Calculated properties

DD-RSH-CAM gives a F self-interstitial (F_i) in cesium tetrafluoroborate (Pnma, #62) a transition level ε(+1/0) measured from the VBM of 2.24 eV, a transition level ε(+1/0) measured down from the CBM of 12.69 eV, a transition level ε(0/-1) measured from the VBM of 7.52 eV and a transition level ε(0/-1) measured down from the CBM of 7.41 eV.